We ran PBEsol on HSE06 geometries on the complex formed by a Ti atom occupying a Hf lattice site and a C atom occupying an O lattice site in HfZrO4 (space group Pc) (polar orthorhombic phase, Hf and Zr in alternate (001) planes, charge -1, spin 1/2, on the O site with 2 Hf and 1 Zr at a mean 2.11 Å, about C1 symmetry, nucleus: O with 2 Zr at 2.03 to 2.15 Å and 1 Hf at 2.11 Å, 2.93 Å from the atom with the most spin) (remark: this charge is never the stable one) and found that its isotropic ¹⁷O hyperfine coupling a is -7.72 MHz, its axial ¹⁷O hyperfine coupling b (A∥ = a + 2b) is -2.93 MHz, its quadrupole coupling eQVzz/h of ¹⁷O is 1.42 MHz and its net spin on the atom (in its Voronoi cell) is 0.019 electrons.
We ran RPBE//rev-vdW-DF2 on the elementary step SiH3Cl* → SiH3* + Cl* on CoSi2(111) (Si termination) with acac pre-adsorbed at 3.4 per nm² (1.49 nm² cell, acac: acetylacetonate) (remark: the layer has a lower arrangement that the search missed; the surface itself rearranges; the layer rearranges into a higher form than its reference, and a lower one may exist; only an estimate, as no saddle converged; the clean surface's cell may differ in width; it binds differently on the clean surface) and found that its energy of the transition state less that on the clean surface, both relative to the gas is 0.54 eV.
We ran TASK on an In vacancy near the pseudomorphic In0.5Ga0.5As/InP(001) interface (6.7-Å depth into InP relative to interface 1, bonded to 4 P atoms) (remark: one site in one model; the defect moves or rebonds away from this site; the same calculation in HSE06 missed its lab check) and found that its transition level above valence band of In0.5Ga0.5As (+1/-3) is 0.45 eV.
When one adsorbed tantalum atom at a step with a triangular microfacet (B type) on the (0001) surface of cobalt is calculated with transition-state theory on RPBE (remark: the same calculation in r2SCAN+rVV10 missed its lab check on barriers), the rate per path of hopping on the terrace (25 °C) is 1.3e+08 s⁻¹, the rate per path of hopping on the terrace (100 °C) is 9e+08 s⁻¹, the rate per path of hopping on the terrace (250 °C) is 8.2e+09 s⁻¹ and the rate per path of hopping on the terrace (400 °C) is 2.8e+10 s⁻¹.
We ran DD-r2SCAN on Bi on Si's site next to interstitial Si in diamond cubic Si (space group Fd-3m) (net spin 0 μB at charge +3 and 1 μB at charge +2) (remark: one charge is never the lowest (negative U); the pair isn't bound at some charges; such values missed their lab check) and found that its vertical emission energy if radiative (electron capture at charge +3) is 0.71 eV and its vertical photoionization energy (hole release from charge +3) is 0.44 eV.
When the V_N–S complex in TaN (space group P-6m2) (S coordination: 6 Ta + 8 N, incl. E_f of the N vacancy, μ_S from S2(g), μ_N from elemental N) is calculated with r2SCAN+rVV10 on rescaled r2SCAN geometries (remark: not checked against measurements), the solution energy (without zero-point energy) is 2.29 eV and the solution energy (with zero-point energy from r2SCAN) is 2.36 eV.
When vacancy-compensated Nd-doped Pca2₁ HfO2, Nd on 6.25% of cation sites and vacancies on 1.56% of O sites (epitaxially strained to the (001) plane of the polar phase at 0% biaxial strain, in its own lowest-energy orientation, single Hf30Nd2O63 SQS) is calculated with r2SCAN+rVV10, the effective coordination number of Nd is 6.5, the mean bond length of Nd is 2.344 Å, the effective coordination number of Hf is 6.6, the mean bond length of Hf is 2.129 Å, the effective coordination number of O is 3.3 and the mean bond length of O is 2.134 Å.
When a short-circuited W(110)/Hf0.5Zr0.5O2(001)/W(110) capacitor with a polar Pca2_1 film (bcc tungsten constrained to the film's in-plane cell, ordered alloy 8 cationic layers thick held at -1% biaxial strain, one domain, sharp interfaces, polarization defined against the cubic fluorite parent) is calculated with PBEsol on r2SCAN+rVV10 geometries (remark: the same calculation in r2SCAN+rVV10 missed its lab check; includes any change in the interface's bonding), the change in the electron barrier on polarization switching (pointing away from the electrode minus toward it) is -0.37 eV.
We ran r2SCAN meta-GGA on an H atom (neighbours Ga at 1.65 Å (which has 3 O), Zn at 1.78 Å (3 O); nearest O at 2.78 and 2.88 Å) at an O vacancy holding one H (charge +1; as H on metal; the missing O was bonded to 2 Ga and 1 Zn; nearest metals Zn at 1.9 Å, Ga at 2.0 Å, Ga at 3.1 Å, Zn at 3.3 Å and Zn at 3.5 Å) in amorphous ternary oxide containing gallium and zinc in a mole ratio of 1 to 1 (remark: such values missed their lab check, which had only other elements; a learned potential made the glass) and found that its quadrupole coupling C_Q of ²H is 0.071 MHz and its field-gradient asymmetry η is 0.23.
When the gas-phase oxidative addition Rh(C2H4)2(acac) + N2H4 → Rh(C2H4)2(acac)(NH2)2 (acac: acetylacetonate) is calculated with PBE0-D3(BJ)//ωB97X-D3(BJ) (remark: the same calculation in ωB97M-V missed its lab check on transition metals' reaction enthalpies), the reaction enthalpy at 298 K is 36.6 kJ/mol.
When the reaction Ti(CH3)2Cp2(g) + 4 SiH3Cl(g) → TiSi2(s) + 2 SiCl2(g) + 5 C2H4(g) + 2 CH4(g) is calculated with RPBE//rev-vdW-DF2 (remark: this method missed its lab check, putting depositions too far uphill), the electronic reaction energy is -0.20 eV, the reaction free energy with each gas at 1 bar (200 °C) is -2.72 eV, the reaction free energy with each gas at 1 bar (300 °C) is -3.34 eV and the reaction free energy with each gas at 1 bar (400 °C) is -3.95 eV.
We ran DD-PBE0 on HSE06 geometries on Ca on Y's site next to N on O's site in cubic Y2O3 (space group Ia-3) (charge -1, spin 1/2, on the Y site with 6 O at a mean 2.28 Å, about C1 symmetry, nucleus: O with 3 Y at 2.21 to 2.27 Å and 1 Ca at 2.38 Å, 3.05 Å from the atom with the most spin) and found that its isotropic ¹⁷O hyperfine coupling a is -3.89 MHz, its axial ¹⁷O hyperfine coupling b (A∥ = a + 2b) is -2.70 MHz, its quadrupole coupling eQVzz/h of ¹⁷O is -1.15 MHz and its net spin on the atom (in its Voronoi cell) is 0.015 electrons.